Calculated properties

α-cristobalite SiO₂(101) with a single-silanol density of 4.9 nm⁻², band of the C-C stretch of CH bonded to two C and Hf (mixed with the bend of CH bonded to two C and Hf; C-C stretch of CH3 bonded to C; the highest in wavenumber of 3 such; 2 modes per cell) at the reacting site after the step O-H* + Hf(MeCp)2Me(OMe) → O-Hf(MeCp)2Me* + MeOH, in-plane cell area of 1.6 nm² | GGA-PBEsol (remark: not checked against measurements; the product may have lower forms) | absolute IR intensity A per cell (E-field perpendicular to the surface): 2.0 km/mol
InGaZnO₄ glass, reaction In-O + NH3 → In-NH2 + H-O of one molecule with one In-O bond, d(In–O) = 2.14 Å, chosen as typical, attacked InO_6 site, leaving O coordinated by 1 Ga and 2 In (120°, 131° to the bond), molecule beside the bond, unreacted | r2SCAN+rVV10 (remark: a learned potential made the glass; other bonds change too) | Bader charge on In at the site of attack: 1.94 e | AIM charge on the departing oxygen atom: -1.29 e | net atomic charge of the molecule's N from Bader analysis: -1.33 e | Bader charge on the transferred H atom: 0.43 e
monoclinic (P21/c) Hf0.5Zr0.5O2 with Sr on 6.25% of the cation sites and compensating vacancies on 3.12% of the O sites, clamped to the polar phase's (001) plane at +2% biaxial strain, in its own lowest orientation, one quasi-random Hf15Zr15Sr2O62 cell | DFT-LDA (remark: not checked against measurements) | mean strain-clamped static permittivity, electronic plus ionic: 18.3 | static permittivity normal to the film at fixed strain, with its long axis in the film's plane and its twofold axis in the film's plane: 20.5 | average ion-clamped dielectric constant ε∞: 4.99 | lowest principal low-frequency permittivity at constant strain, electronic plus ionic: 15.6 | intermediate principal static dielectric constant at constant strain: 18.7 | greatest principal value of the static relative permittivity tensor at zero strain change: 20.5
ferroelectric orthorhombic HfO₂, F atom occupying an O lattice site paired with an Al atom occupying a Hf lattice site (FO–AlHf), q = +1, S = 1/2, 3-fold coordinated O site with a mean Hf–O distance of 2.10 Å, approximate C1 symmetry | r2SCAN on HSE06 geometries (remark: a lower, rearranged state exists; the electron may be partly the host's own) | total net spin on aluminum atoms: -0.01 electrons | total net spin on fluorine atoms: 0.00 electrons | total net spin on hafnium atoms: -0.01 electrons | total net spin on oxygen atoms: 1.03 electrons
4H-SiC (P63mc), Ru on Si's site, 4H polytype, hexagonal (h) Si site, charge +1, 1 unpaired electron, no free-carrier scattering, 1e20 defects/cm³, 300 K, relaxation-time approximation | PBEsol (partly with r2SCAN force constants) + T-matrix and Boltzmann transport (remark: the same calculation in r2SCAN missed its lab check on dopants that give free carriers; the defect's scattering is probably a little low; leaves out scattering by the defect's spin or reorientation; rough, as its electronic state depends on the k-points; the force constants are rough; sensitive to a small gap between the defect's levels) | upper cutoff frequency for 50% of the cumulative phonon thermal conductivity: 2.5 THz | phonon mean free path ℓ at which the normalised accumulated κ is 50%: 1300 nm
the aqueous cleavage of the Si-Si bond of SiH(OH)-Si on an edge of a ten-atom cage cut from silicon and capped with H, as on a (100) face (a cluster model of silicon) by water (helped by H3PO4), 3 further explicit waters, etchant at 1 mol/L, associative path | ωB97M-V/SMD//B3LYP-D4 (remark: this method missed its lab check) | gas-phase ΔEel part of the activation Gibbs energy at 25 °C: 43.7 kJ/mol | continuum solvation contribution to the Gibbs energy of activation at 25 °C: -13.3 kJ/mol | ZPE contribution to ΔG‡ at 25 °C: 3.7 kJ/mol | thermal correction to ΔH‡ at 25 °C (ZPE not included): -2.7 kJ/mol | entropy correction (-TΔS) to the Gibbs activation energy at 25 °C: 62.1 kJ/mol
amorphous In-Ga-Zn oxide (In:Ga:Zn = 10:1:1), O atom (bonded to 4 In at 2.14 to 2.43 Å), defect-free, quenched sample 5 | HSE06 on r2SCAN geometries (remark: such values missed their lab check; a learned potential made the glass) | C_Q (e²qQ/h) of ¹⁷O: -2.22 MHz
amorphous InZnO_x (In/Zn = 1/5), Zn atom (with a share of the trapped electrons; neighbours O at 1.98, 2.05 and 2.12 Å; nearest metal Zn at 2.37 Å; 2.39 Å from the defect) at interstitial H (charge -1; as a hydroxyl; nearest metals Zn at 2.4 Å, Zn at 2.5 Å, Zn at 2.7 Å, Zn at 2.8 Å and Zn at 2.8 Å) | r²SCAN (remark: not checked against measurements; a learned potential made the glass; it may ionize in a larger cell; metals trap two of the electrons, and in HSE06 such forms are almost never as stable as charge +1; without the cell's charged background, about 0.2 eV higher per unit of positive charge; with the core hole its sign may differ) | Zn 1s binding energy shift in the initial-state approximation, relative to the Zn mean in the pristine film: 0.70 eV | Zn 1s BE shift (initial state only, same atom, defective minus pristine): 0.19 eV
clean In₀.₅Ga₀.₅As(110), O atom (bonded to H and O, and to Ga of the surface) of intact adsorbed H2O2, θ = 0.69 nm⁻² | r2SCAN ΔSCF on r2SCAN+rVV10 geometries (remark: its lab check passed, but had no case like this; the alloy is an ordered stand-in; at best metastable, as a reacted form is lower; less sure, as electrons probably drifted into a level that the hole pulls down) | O 1s core-level binding energy (CLBE, from the surface's pre-adsorption vacuum level, aligned to one measured peak): 538.64 eV
Ga₂O₃ in the amorphous phase, O atom (bonded to 3 Ga at 1.84 to 1.91 Å), pristine, quenched model 7 | r²SCAN (remark: such values missed their lab check; a learned potential made the glass) | C_Q (e²qQ/h) of ¹⁷O: 5.27 MHz | electric-field-gradient (EFG) asymmetry η: 0.23
rutile (TiO₂), F atom occupying an O lattice site paired with an Al atom occupying a Ti lattice site (FO–AlTi), charge +1, spin 1/2, about C1 symmetry, nucleus: O with 3 Ti at 1.93 to 1.98 Å, 2.74 Å from the atom with the most spin, mean of 2 alike | DD-PBE0 on HSE06 geometries | ¹⁷O Fermi contact term: -2.85 MHz | A_dip(¹⁷O) (A∥ = A_iso + 2A_dip): -4.13 MHz | quadrupolar coupling constant χ of oxygen-17: 1.37 MHz | spin-up minus spin-down electron count in the atom's Voronoi cell: 0.023 electrons
pristine Ti(0001), ordered monolayer of the phosphonic acid C18H39O3P (R-PO(OH)2 → RPO3H* + ½ H2, R = octadecyl), grafting density 3.85 molecules/nm², 2 per simulation cell | optB88-vdW on rev-vdW-DF2 geometries (remark: not checked against measurements; r2SCAN+rVV10's magnetism here may be an artefact; noisy by about 0.05 eV) | work function of the bare surface: 4.58 eV